harmonic transition-state theory on RPBE//rev-vdW-DF2 gives Ir(C₂H₄)_ads → Ir_ads + C₂H₄_ads on iridium (111) a log10(k_1/s⁻¹), forward step, T = 200 °C of -3.6, a log10(k_1/s⁻¹), forward step, T = 300 °C of -0.9, a log10(k_1/s⁻¹), forward step, T = 400 °C of 1.0 and a lg(k_rev/s⁻¹) at 300 °C, site-normalised, unit coverages of 9.0.

harmonic transition-state theory on RPBE//rev-vdW-DF2 predicts that conversion of the ring substituent C(CH)(CH₃) to C(C)(CH₃) in adsorbed cyclo[C(C(CH)(CH₃))CHCHC(CH₂)CHCH] by O*, with formation of OH*, on Ru(0001) has a log10(k_f/s⁻¹) at 200 °C, per site at unit coverages of -0.2, a log10(k_f/s⁻¹) at 300 °C, per site at unit coverages of 2.1, a log10(k_f/s⁻¹) at 400 °C, per site at unit coverages of 3.8 and a lg(k_rev/s⁻¹) at 300 °C, site-normalised, unit coverages of 4.5.

harmonic transition-state theory on optB88-vdW//rev-vdW-DF2 predicts that the reaction Ti(cyclo[CCHCHCHCH])Cl3* → TiCl3* + cyclo[CCHCHCHCH]* on Si-terminated C54-TiSi2(111) (remark: the same calculation in rev-vdW-DF2 missed its lab check on barriers) has a log10(k_1/s⁻¹), forward step, T = 200 °C of 1.0, a log10(k_1/s⁻¹), forward step, T = 300 °C of 3.1 and a log10(k_1/s⁻¹), forward step, T = 400 °C of 4.6.

harmonic transition-state theory on optB88-vdW//rev-vdW-DF2 gives H loss from cyclo[C(CHCH₃)CHCHCHCHCH]* to the surface, giving cyclo[C(CHCH₂)CHCHCHCHCH]* + H*, on Mo(321) (remark: the same calculation in rev-vdW-DF2 missed its lab check on barriers) a log10(k_1/s⁻¹), forward step, T = 200 °C of 9.4, a log10(k_1/s⁻¹), forward step, T = 300 °C of 10.0, a log10(k_1/s⁻¹), forward step, T = 400 °C of 10.4 and a lg(k_rev/s⁻¹) at 300 °C, site-normalised, unit coverages of 5.7.